formula & space group & system & theory & remark & energy per atom relative to the bulk crystal at 0 K [eV per atom] & energy relative to bulk, normalised to the nominal surface area (T = 0 K) [J m-2] \\
\hline
ScAl & Pm-3m & free-standing 0.58 nm diameter [111] nanowire, 8 atoms per repeat, as Al4Sc4 & RPBE on rescaled r2SCAN geometries & not checked against measurements; partly reconstructed from the ideal cut & 1.067 & 1.26 \\